Computed values

[r2SCAN-D4//ωB97X-D3(BJ)] gas-phase ion-pair formation e⁻ + ZnCl(OiPr) → Zn(OiPr)⁺ + Cl⁻ + e⁻ (remark: not checked against measurements): thermochemical threshold energy at 0 K = 8.97 eV
[r2SCAN+rVV10] monoclinic (P21/c) Hf0.5Zr0.5O2 with Ca on 3.12% of the cation sites and compensating vacancies on 1.56% of the O sites, clamped to the polar phase's (001) plane at +2% biaxial strain, in its own lowest orientation, one quasi-random Zr16Hf15CaO63 cell (remark: not checked against measurements): shortest edge of the pseudocubic cell = 5.146 Å, middle edge of the pseudocubic cell = 5.146 Å, longest edge of the pseudocubic cell = 5.358 Å